Calculated properties

1. SrCaScInTe₄ in P2/m: hybrid DFT (HSE06) computed electronic band gap 1.12 eV
2. HfB₂O₅ in P3₁: hybrid DFT (HSE06) computed electronic band gap 6.18 eV
3. hexagonal ditantalum nitride in P3̄1m: DFT (r2SCAN) computed electronic band gap 0.00 eV [experimental value: Ta2N (phase not stated): band gap 0 eV (metallic, no gap)]
4. AuBSe₂ in Pna2₁: hybrid DFT (HSE06) computed electronic band gap 2.43 eV
5. ZnB₄S₇ in C2: DD-RSH-CAM with spin-orbit coupling computed electronic band gap 3.67 eV
6. LiSbP₂O₇ in C2: hybrid DFT (HSE06) computed electronic band gap 4.55 eV
7. BeHfO3 in R-3c: hybrid DFT (HSE06) computed electronic band gap 6.41 eV
8. AlSiCN in P3m1: DFT (r2SCAN) computed electronic band gap 3.88 eV
9. MgGe in P4/mmm: DFT (r2SCAN) computed electronic band gap 0.00 eV
10. W₃Te₄Se₂ in C2/c: hybrid DFT (HSE06) computed electronic band gap 1.54 eV
11. TlMn₂InTe₄ in Ima2: r2SCAN+rVV10 computed electronic band gap 1.52 eV
12. Ge₅P₁₂Se₅ in P2₁/m: hybrid DFT (HSE06) computed electronic band gap 0.67 eV
13. Hg₃S₂O₇ in C2/c, nonmagnetic calculation: rev-vdW-DF2 computed electronic band gap 2.18 eV
14. CsDyCdTe3 in Cmcm: r2SCAN+rVV10 (remark: 4f levels left out) computed electronic band gap 1.82 eV
15. thortveitite-type magnesium pyroarsenate in C2/m: G0W0 with spin-orbit coupling computed electronic band gap 6.94 eV
16. SrMg₂N₂ in P3̄m1: DFT (r2SCAN) computed electronic band gap 2.42 eV